First-principles data

1. Mg2NiO2(BO3) in Pbam: r2SCANh band gap calculated with the r2SCANh hybrid functional 1.65 eV, difference between the direct and fundamental band gaps (r2SCANh) 0.14 eV